Computed values

According to TM, CoRu₅Sn₆ [C2/m, No. 12] (remark: doubtful) has a magnetic moment per atom of 0.29 μB/atom.

At the DFT-r2SCAN level, CrPt₂Al [P4/mmm, No. 123] shows a magnetic moment per atom of 0.00 μB/atom.

At the HISS level, Au₂CoSn [F-43m, No. 216] shows a magnetic moment per atom of 0.48 μB/atom.

At the vdW-DF2 level, Pd₆NiAg [P4/mmm, No. 123] (+1% [001] uniaxial strain, lateral dimensions fixed) (remark: doubtful) shows a magnetic moment per atom of 0.16 μB/atom.

At the DFT-r2SCAN level, Fe₆In₂SnSb [P-6m2, No. 187] (in the unit cell of Pd₆In₂SnSb) shows a magnetic moment per atom of 1.62 μB/atom.

According to DFT-HSE06, RbCuGaF₆ [P312, No. 149] has a magnetic moment per atom of 0.11 μB/atom.

At the DFT-r2SCAN level, Ag₂CuF₄ [Cmce, No. 64] ((001)-plane biaxial strain: +1%) shows a magnetic moment per atom of 0.14 μB/atom.

At the DFT-PBEsol level, Pt2Ni9Ge [I4/mmm] (I4/mmm order with 56% unlike pairs) shows a magnetic moment per atom of 0.32 μB/atom.